First-principles data

1. MgV₆O₁₅ in #1: r2SCAN+U Drude plasma frequency 1.11 eV, root-mean-square Fermi velocity 3.50 ×10⁵ m/s, figure of merit ρ_0λ 138 ×10⁻¹⁶ Ω m², smallest principal plasma frequency 0.02 eV, maximum plasma energy ħω_p 1.93 eV, electrical resistivity times electron mean free path (ρ·λ) for transport along the best axis 46.0 ×10⁻¹⁶ Ω m²